When CoSc2 (space group I4/mcm, No. 140) (compare: mixture) is calculated with BEEF-vdW against the same mixture, the formation energy from competing phases (BEEF-vdW) is 5 meV per atom.
We ran BEEF-vdW against the same mixture on Be2C3Ta2 (space group R-3m, No. 166) (compare: mixture) and found that its formation energy from competing phases (BEEF-vdW) is 19 meV per atom.
When CsK2P (space group Fm-3m) (compare: mixture) is calculated with BEEF-vdW against the same mixture, the formation energy from competing phases (BEEF-vdW) is 45 meV per atom.
We ran BEEF-vdW against the same mixture on CaNiSi3 (space group I4mm, No. 107) (compare: mixture) and found that its formation energy from competing phases (BEEF-vdW) is 3 meV per atom.